First-principles data

RuCuAl12 (Amm2), at 10 GPa by PBEsol => volume 14 Å³/atom
Pt4S5Te2Se, sheet, on the lattice of Sn4S5Te2Se by HSE03 => calculated energy gap 1.4 eV
GaAlP2 (No. 156) by GFN1-xTB (tight binding) => volume 22 Å³/atom
Hf2NbCN2 (No. 107) by PBEsol => volume 11 Å³/atom
InTe, sheet by HSE06@PBE => calculated energy gap 2.0 eV
Al2S3 (Cc), -3% biaxial strain in the (001) plane by MACE-MPA-0+D3(BJ) (machine-learned potential) => strain energy 13.79 meV per atom, average of the two in-plane principal stresses (tension taken as positive) -3.687 GPa
W3NbS7Se (No. 156) by PBEsol => density of states within about 0.4 eV of the Fermi energy 0.207 states/eV per atom
Li6TeO6 (R-3) by PBE => heat of formation -1.8 eV atom⁻¹
Co3Ni2Si10 (No. 12), (001) biaxial strain, ε = -3% by PBEsol => volume 12 Å³/atom
In4GaP3As2 (No. 160), (0001) biaxial strain, ε = -1.2% by PET-MAD-S 1.6 (machine-learned potential) => volume 25 Å³/atom
AuZn3 (No. 221), at the lattice parameters of AuCu3 by PBE => mean distance to the closest neighbouring atom 2.674 Å, average distance from the Zn site to its 12 nearest neighbors 2.674 Å
GaAlPSb (No. 25), (010) biaxial strain, ε = -2% by PET-OMat-S+D3(BJ) (machine-learned potential) => strain energy 8.573 meV per atom, average of the two in-plane principal stresses (tension taken as positive) -2.785 GPa
anti-CdCl2-type Cs2O (R-3m), -2.25% biaxial strain in the (0001) plane by revPBE+D3(BJ) => lowest zone-centre optic mode frequency (negative when imaginary) 51.23 cm^-1
TiMoN2 (P-6m2), -1% biaxial strain in the (10-10) plane by PBE => density of states within about 0.2 eV of the Fermi energy 0.358 states/eV per atom, mean carrier speed at the Fermi energy 2.083 10⁵ m/s, strain energy 4.409 meV per atom, average of the two in-plane principal stresses (tension taken as positive) -7.055 GPa
MgZnTe2 (P4/mmm) by SevenNet-0 (machine-learned potential) => bulk modulus K 59 GPa
LiMg14Sn (No. 38) by PBEsol => volume 22 Å³/atom
In2HfSiO7 (No. 8) by LAK => calculated minimum vertical band gap 3.506 eV
W2MoO9 (No. 65), +1.5% strain along [010], no Poisson relaxation by PET-OMat-S (machine-learned potential) => strain energy 3.614 meV per atom, axial stress under uniaxial loading (tensile positive) 4.985 GPa
SiSbAsO7 (No. 173) by r²SCAN+D4 => calculated energy gap 2.7 eV
Pd2GeSi (No. 8) by LDA => volume 15 Å³/atom
Sc2InN3 (No. 12) by PBE => calculated minimum vertical band gap 1.178 eV
Ga8P3NAs4 (No. 160), (0001) biaxial strain, ε = -0.75% by MACE-MPA-0 (machine-learned potential) => strain energy 1.140 meV per atom, average of the two in-plane principal stresses (tension taken as positive) -1.168 GPa
In2SeS (No. 187), -1.5% strain along [11-20], no Poisson relaxation by PBE+D3(BJ) (remark: doubtful: the differences between the cells may be largely numerical noise or rounding) => effective mass of electrons 0.11 m_0
Ti5VC6 (C2/m) by r2SCAN => calculated energy gap 0.0 eV